Calculated properties

| Formula | System | Method | Remark | ¹⁷O quadrupolar coupling constant C_Q [MHz] | η_Q |
|---|---|---|---|---|---|
| amorphous InGaZnO4 of low density (5.24 g/cm³) | O atom (bonded to 1 In, 2 Ga and 1 Zn; 3.46 Å from the defect) at interstitial H (charge -1; as H on metal; nearest metals Ga at 1.6 Å, Zn at 1.7 Å, In at 3.3 Å, Ga at 3.4 Å and In at 3.4 Å) | r²SCAN | such values missed their lab check; a learned potential made the glass; usually not the lowest form at this charge | -2.79 | 0.52 |